First-principles data

Within r2SCAN+rVV10, Cu$_{3}$CaSi$_{2}$Ge$_{2}$O$_{12}$ in C2/m, No. 12 is found to have a highest spin magnetic moment among all atomic sites of 0.688 μ_B and a mixing energy relative to CaCu$_{3}$Ge$_{4}$O$_{12}$ and CaCu$_{3}$Si$_{4}$O$_{12}$ in the Im-3 structure of 7.767 meV/atom.